Task: estimate the SevenNet-l3i5 (machine-learned potential) result for θ-aluminium oxide (-4.5% (001) biaxial strain, out-of-plane dimension fixed).
Answer: elastic strain energy 54.67 meV/atom and mean in-plane stress σ_∥ (positive = tensile) -21.22 GPa

Q: What does DFT (PBE) give for a nanosheet of InSbS₃ (at the lattice parameters of BiSbS₃)?
A: The E_vac − E_VBM is 6.08 eV.

Q: What does PET-MAD-S 1.6 (machine-learned potential) give for nickel platinum silicide (Ni₃PtSi₄) (#6) (+6.75% [100]/[010] shear strain)?
A: The elastic strain energy is 18.85 meV/atom and the shearing stress is 6.997 GPa.

Task: estimate the PET-OMAD-S (machine-learned potential) result for gallium aluminum arsenide (GaAl₅As₆) (#8) (-1% strain applied along the [100] axis).
Answer: atomic volume 22.8 Å³/atom